Simulation summary

Compound; Symmetry; Case; Functional; Remark; Calculated smallest valence-to-conduction band gap at the same k-point [eV]
SrSn2Se3 (0 1 0); Pmc21, #26; slab thickness = 11.0 Å; HSE06; -; 1.699
La2GaN3 (0 0 1); C2/c, #15; slab thickness = 11.9 Å; HISS; -; 2.964
Cs2YbCl4; I4/mmm; -; HSE06; doubtful; 2.772
Li3YAs2; -; (10-10) film, ~11 Å thick, indexed on the ordered crystal's axes, outermost Li replaced by Ag; HSEsol; -; 0.641
ZrTeS4; P2/m; sheet, 2 layers; r²SCAN+rVV10; -; 1.378
RbBeCl3 (0 1 0); Cmc21, #36; slab thickness = 13.7 Å; HSE12s; -; 6.505
Mg2ZnTe3; Cc, #9; -; PBEsol; -; 1.923
In2AlPSb2; I-4m2, #119; -; HISS+SOC; -; 1.012
ScCuSe2 (11-20); P3m1, #156; slab thickness = 7.8 Å; HSE06; -; 2.325
MgHgTe2 (11-20); P3m1, #156; slab thickness = 9.2 Å; HSE06; -; 2.135
CsClF6; R-3m, #166; -; HSE06; -; 4.481
Rb4KF5; I4/m; -; HISS; -; 8.682
AcOBr (1 0 0); P4/nmm, #129; slab thickness = 10.7 Å; HSE12; -; 5.075
Au2BrI; P42cm, #101; sheet, layer number N = 1; LDA; -; 1.892
Lu2ZrO5; Cmcm, #63; -; HSE06; -; 5.939
P4N6O; Pnnm, #58; -; HISS; -; 7.253